According to HSE12s, the (001) surface plane of Ca-La-Ir compound Ca2LaIr in No. 62 (9.8 Å thick) has a WF of 2.68 eV.

According to HSE06+D3, Sc2S3 in P-3m1 has a m_e* of 0.64 m0.

According to DFT-r2SCAN, TlFeS2 (thallium iron sulfide) in No. 12 (remark: not the ground state; doubtful) has a minimum interatomic distance of 2.111 Å.

According to AM05, CuPtSb in F-43m has a DOS within ~0.2 eV of E_F of 0.461 states/eV per atom and a mean carrier speed at the Fermi energy of 8.798 10⁵ m/s.

At the PET-OMat-S (machine-learned potential) level, the (010) surface plane of Pt-Ni-Al compound Pt3Ni2Al in No. 65 (11.6 Å thick) shows a γ_surf of 1.87 J/m^2.

At the DFT-PBEsol level, lead incorporated on the strontium sublattice (Pb_{Sr}) in SrPdF4 (strontium palladium fluoride) in No. 140 (1 in every 4 substituted) shows a substitutional energy of 4.85 eV.

At the SevenNet-l3i5 (machine-learned potential) level, Ba3Sc4O9 (barium scandium oxide) in No. 166 shows a bulk modulus B_0 of 118 GPa.

According to SOGGA11, a neutral O interstitial in BaSrSe2O6 in R-3 (30-atom cell) has a calculated widest DOS gap near the Fermi level E_F of 4.046 eV and a calculated occupied-unoccupied gap of 4.046 eV.

At the DFT-r2SCAN level, Ag4AuSnBiSb in No. 24 shows a calculated VBM–CBM gap of 0.00 eV.

According to DFT-HSE06, the neutral manganese vacancy (V_{Mn}) (site 2 of 2) in Na2MnSiSe4 in No. 81 (32-atom supercell) has a calculated widest DOS gap near the Fermi level E_F of 2.300 eV, a calculated occupied-unoccupied gap of 0.611 eV, a cell spin magnetic moment of 5 μ_B and a largest atomic spin magnetic moment of 4.559 μ_B.

According to PBEsol+SOC, the Mg-Er compound MgEr2 in No. 139 has a DOS within ~0.2 eV of E_F of 4.833 states/eV per atom, a largest atomic spin magnetic moment of 2.240 μ_B and a maximum absolute local orbital moment of 3.233 μ_B.

At the DFT-r2SCAN level, a neutral Sn-on-Pt antisite (site 2 of 2) in La5Pt2Sn in Fmmm (32-atom cell) shows a DOS within ~0.4 eV of E_F of 0.990 states/eV per atom.

At the DFT-PBEsol level, boron incorporated on the nitrogen sublattice (B_{N}) (site 2 of 3) in Nb5WC3N3 in No. 156 (1 in every 12 substituted) shows a DOS within ~0.4 eV of E_F of 0.441 states/eV per atom.

According to PET-OMat-S+D3(BJ) (machine-learned potential), the (001) surface plane of CaPtH4 (calcium platinum hydride) in No. 71 (10.2 Å thick) has a γ_surf of 0.46 J/m^2.

According to DFT-PBEsol, Ag8SbP2 in No. 12 has a cell volume per atom of 18.0 Å³ per atom.

At the DFT-HSE06 level, the (100) surface of Ca2Pd3 in P4/mbm (10.5 Å film) shows a WF of 2.97 eV.

According to DFT-HSE06, Bi substituting for Te (site 2 of 4) in Cd7Se3Te4 in R3m (1 in 12) (remark: doubtful: a missing or small moment may come from starting with too little spin, or none) has a calculated widest DOS gap near the Fermi level E_F of 0.381 eV, a calculated occupied-unoccupied gap of 0.000 eV, a cell spin magnetic moment of 0.000 μ_B and a largest atomic spin magnetic moment of 0.000 μ_B.

At the DFT-HSE06 level, the (001) surface plane of Y5Bi4S (yttrium bismuth sulfide) in No. 87 (9.2 Å thick) shows a DOS within ~0.2 eV of E_F of 0.235 states/eV per atom.

At the DFT-PBEsol level, a thin film exposing the (110) face of Ti-W-Rh compound Ti2WRh (~9 Å thick, outermost Ti replaced by Cr) shows a mean NN distance of 2.487 Å, a thickness between the outermost atoms of 6.442 Å and a distance from a substituted site to the nearest host atom in the film of 2.416 Å.

At the r2SCAN+rVV10 level, the neutral tin vacancy (V_{Sn}) in Li2MnSnSe4 (lithium manganese tin selenide) in No. 82 (vs. pure elements, 32 atoms/cell) (remark: doubtful: it includes the strain energy of another functional's geometry) shows a ΔE_f of 5.35 eV.

At the DFT-PBEsol level, titanium incorporated on the scandium sublattice (Ti_{Sc}) (site 1 of 3) in Y-Sc-Cu compound YSc3Cu4 in No. 123 (1 in every 12 substituted) shows a substitutional energy of 0.63 eV.

According to DFT-r2SCAN, CdBiS2Cl(110) surface in No. 12 (11.3 Å thick) has a calculated VBM–CBM gap of 2.44 eV.

At the r2SCAN+D3(BJ) level, Hf2NbSnS8 (hafnium niobium tin sulfide) in No. 10 shows a DOS within ~0.4 eV of E_F of 0.261 states/eV per atom.

According to PBEsol+DMFT, the (110) surface plane of Mn-Co-Sn compound Mn2CoSn in No. 216 (8.4 Å thick) has a largest lasting magnetic moment of any d shell in the paramagnetic regime of 3.836 μ_B and a max. d-shell μ_inst of 3.933 μ_B.

According to DFT-HSE06, MgSeO4(100) surface in No. 82 (13.5 Å thick) has a calculated VBM–CBM gap of 5.35 eV.

At the SevenNet-l3i5 (machine-learned potential) level, ordered Ba0.5Sr1.5Pt4GeSb3 in No. 42 (remark: doubtful: the cell and its end members may not have kept one structure) shows a ΔH_mix relative to Ba2Pt4GeSb3 (P-4m2) and Sr2Pt4GeSb3 (P-4m2) of -1.716 meV/atom.

According to DFT-HSE06, neutral hydrogen at an interstitial site (H_{i}) in Hf5ZrC6 (hafnium zirconium carbide) in No. 164 (vs. pure elements, 36 atoms/cell) (remark: doubtful: it includes the strain energy of another functional's geometry) has a ΔE_f of 0.55 eV.

According to DFT-PBEsol, arsenic incorporated on the tin sublattice (As_{Sn}) in Mn-Sn compound Mn3Sn in No. 194 (1 in every 6 substituted) has a DOS within ~0.4 eV of E_F of 1.158 states/eV per atom, a spin polarisation of the electronic states near the Fermi level of 31.44 %, a cell spin magnetic moment of 29.42 μ_B and a largest atomic spin magnetic moment of 1.721 μ_B.

At the DFT-r2SCAN level, ordered AgGe2As2.5P0.5 in No. 1 shows an average distance from As to its 4 nearest neighbors of 2.495 Å.

According to PET-MAD-S 1.6 (machine-learned potential), WPt3 in P63/mmc has a formation energy from the elements of -0.19 eV atom⁻¹.

At the DFT-HSE06 level, the (110) surface plane of Pt-Ag compound Pt3Ag2 in No. 139 (7.8 Å thick) shows a DOS within ~0.2 eV of E_F of 0.486 states/eV per atom.

According to DFT-r2SCAN, the neutral gallium vacancy (V_{Ga}) (site 3 of 8) in ordered GaP0.375As0.5Sb0.125 in No. 6 (vs. pure elements, 32 atoms/cell) (remark: doubtful) has a ΔE_f of 3.06 eV.